Computed values

Crystal & Symmetry & Case & Theory & Result & observed \\
\hline
triiron aluminide (Fe$_3$Al) & Fm$\bar{3}$m, no. 225 & - & EV93 & density of states within about 0.4 eV of the Fermi level 0.890 states/eV per atom; spin polarisation near the Fermi level -40.68 %; largest spin moment on one atom 2.385 μB & ordered moment 1.46 μB (D03, for Fe, 298 K, A site, neutron diffraction) \\
Mg4In3 & P63/m & - & LDA & density of states within about 0.4 eV of the Fermi level 0.399 states/eV per atom & - \\
Al1 La14 Y1 & P4/mmm, no. 123 & neutral V$_{La}$ center (site 3 of 5), 32-atom supercell & HSE06 & density of states within about 0.4 eV of the Fermi level 1.242 states/eV per atom & - \\
Ga2 Mn1 & P4/mmm, no. 123 & Mo$_{Mn}$ center, 25% Mo-doped & r2SCAN & density of states within about 0.4 eV of the Fermi level 0.396 states/eV per atom; spin polarisation near the Fermi level -23.43 %; net spin moment of the cell 8.654 μB; largest spin moment on one atom 3.418 μB & - \\